Compound & Case & Theory & Remark & Axial ¹⁹⁵Pt hyperfine coupling b (A∥ = a + 2b) [MHz] \\
\hline
cubic gallium monoarsenide & Pt(Ga), charge +1, spin 1, about Cs symmetry, nucleus: Pt with 4 As at 2.42 to 2.44 Å, part of the defect and with the most spin & HSE06 & transition-metal guests' couplings missed their lab check; the ground state is unsure; sensitive to the k-mesh; the orbital term is left out, and may be large & -100 \\